DFT results

Crystal & Space group & System & Theory & Remark & Result \\
\hline
S on As's site with added H near the interface of Al2O3 on As-terminated In0.5Ga0.5As(001) & - & top interface Al₂O₃/In₀.₅Ga₀.₅As(001) with As termination, no. 1, 4.0 Å on the In₀.₅Ga₀.₅As side & HISS & one site in one model; a metastable level in HSE06; its depth differs with its charge; the same calculation in HSE06 missed its lab check & transition level above valence band of In0.5Ga0.5As (+2/+1) 0.82 eV \\
m-HfO₂ & - & copper in an interstitial position complexed with sulfur incorporated on the oxygen sublattice, charge +2, spin 1/2, on the O site with 3 Hf at a mean 2.08 Å, about C1 symmetry, nucleus: O with 1 Cu at 1.91 Å and 3 Hf at 2.16 to 2.20 Å, 1.91 Å from the atom with the most spin & HSE06 & - & principal ¹⁷O hyperfine value (smallest in size) -28.4 MHz; principal ¹⁷O hyperfine value (middle in size) -28.7 MHz; principal ¹⁷O hyperfine value (largest in size) -85.6 MHz; core-polarization part of the isotropic ¹⁷O hyperfine coupling 15.4 MHz \\
amorphous mixed oxide of indium, gallium and zinc in the atomic proportions 1:1:4 & - & O atom (bonded to 1 In, 1 Ga and 2 Zn; to 1 In, 1 Ga and 1 Zn without the defect; 2.76 Å from the defect) at an O vacancy holding two H (charge 0; as two H on metals; the missing O was bonded to 1 In, 1 Ga and 2 Zn; nearest metals Ga at 1.8 Å, Zn at 2.1 Å, In at 2.4 Å, Zn at 2.6 Å and Ga at 3.3 Å) & r²SCAN & not checked against measurements; a learned potential made the glass; with the core hole its sign may differ & initial-state O 1s binding-energy shift (relative to its element's mean in the defect-free film) -0.21 eV; initial-state O 1s binding-energy shift (relative to the same atom without the defect) -0.08 eV \\
GaAs(100)-(2×2) terminated by As dimers each carrying one H & - & etch step *AsH + HI(g) → I (on 2 Ga) + *AsH-H (HI splitting its H-I bond), 1.28 nm² surface cell & transition-state theory on HSE06-D3(BJ)//r2SCAN+rVV10 & not checked against measurements & log10 of the rate of crossing the barrier in s⁻¹ (from the gas at 1 Torr, per free site, 25 °C) -0.2; log10 of the rate of crossing the barrier in s⁻¹ (from the gas at 1 Torr, per free site, 250 °C) 1.1; log10 of the rate of crossing the barrier in s⁻¹ (from the gas at 1 Torr, per free site, 600 °C) 1.9; log10 of the rate constant of crossing the barrier in s⁻¹ (from the adsorbed state, 25 °C) 1.2; log10 of the rate constant of crossing the barrier in s⁻¹ (from the adsorbed state, 250 °C) 6.2; log10 of the rate constant of crossing the barrier in s⁻¹ (from the adsorbed state, 600 °C) 8.8 \\
HfO2/SiO2 on Si(110) & - & Si dangling bond (backed by three Si, a centre of the Pb family) near the interface, 0.9 Å into the Si from interface 1, the upper (110) face of Si against SiO2, total charge 0, reaction: Si• + H2 → Si-H + H & HSE06 & one path at one site in one model; this method missed its lab check & reaction energy from separated reactants to separated products 1.53 eV \\
amorphous mixed oxide of indium, gallium and zinc in the atomic proportions 2:1:2 & - & Zn atom (neighbours O at 1.90, 1.95, 2.00 and 2.02 Å; nearest metal Zn at 3.06 Å; 2.7 Å from the defect) at an O vacancy (charge +2; the missing O was bonded to 1 In, 1 Ga and 1 Zn; nearest metals Zn at 2.7 Å, Zn at 2.7 Å, Ga at 2.8 Å, In at 3.1 Å and Ga at 3.6 Å) & LAK ΔSCF on r2SCAN geometries & not checked against measurements; a learned potential made the glass; includes a lasting rearrangement of the glass; without the cell's charged background, about 0.2 eV higher per unit of positive charge & core-level Zn 2p binding-energy shift (relative to its element's mean in the defect-free film) -0.04 eV \\
interstitial C near the interface of Al2O3 on 4H-SiC(0001) & - & 2.8 Å into the amorphous Al2O3 from interface 1, the Si face, (0001), of 4H-SiC against Al2O3, bonded to 1 Al + 2 O at charge +2, bonded to 2 Al + 1 H + 1 O at charge -2 & HSE06 & one site in one model & net spin moment (charge state +1) 1 μB; length of the C atom's shortest bond, to O (charge state +1) 1.383 Å; intrinsic atomic orbital (IAO) charge of the C atom (charge state +1) -0.02 e; largest Hirshfeld spin of one atom, on C (charge state +1) 0.56 μB \\
diamond cubic Si & Fd-3m & Zn on Si's site next to interstitial Li, charge 0, spin 1/2, about C1 symmetry, nucleus: Si with 4 Si at 2.36 to 2.37 Å, 7.69 Å from the atom with the most spin & DD-PBE0 on HSE06 geometries & probably depends on the cell's size & net spin on the atom (in its Voronoi cell) 0.021 electrons \\